Simulation summary

Calculations on the reaction Mo(CO)6 → Mo(CO)5* + CO on OH-terminated amorphous SiO2 (4.1 OH nm⁻²) (at a gas pressure of 10 Pa, in a 1.45 nm² simulation cell) with transition-state theory on rev-vdW-DF2//r2SCAN+rVV10 (remark: this method missed its lab check on sticking probabilities; one patch of a glass that a learned potential made; the slab has a lower form) yield a log10 of the net rate per site in s⁻¹ at 150 °C, ignoring competing reactions of -7.4, a log10 of the net rate per site in s⁻¹ at 250 °C, ignoring competing reactions of -6.1, a log10 of the net rate per site in s⁻¹ at 350 °C, ignoring competing reactions of -5.2 and a log10 of the net rate per site in s⁻¹ at 450 °C, ignoring competing reactions of -4.5.